Compound	Space group	Case	Method	Mean r2SCAN linear-response U [eV]	r2SCAN linear-response inter-site V averaged over the ligands [eV]
KPdCrF$_6$	F$\bar{4}$3m	element: Pd	r2SCAN+U+V	5.07	1.46